Calculations on NbRhCu$_{4}$ (space group F$\bar{4}$3m) with r2SCAN yield a formation energy of -0.1 eV/atom.
Calculations on ScPt$_{2}$Ag (space group P4/mmm) with r2SCAN yield a density of 13.40 g/cm³, a mean distance to the nearest neighbour of 2.804 Å, a lattice constant a of 3.404 Å, a lattice constant c of 5.807 Å and a mean distance from the Ag site to its 10 nearest neighbours of 2.840 Å.
Calculations on V$_{5}$Mo (space group P$\bar{3}$m1) (+1.2% biaxial strain parallel to (0001)) with r2SCAN+D3(BJ)-ATM (remark: doubtful) yield an energy relative to the unstrained cell of 1.577 meV/atom.
Calculations on VPd$_{2}$Cu (space group P4/mmm) with rev-vdW-DF2 yield a volume of 14 Å³/atom.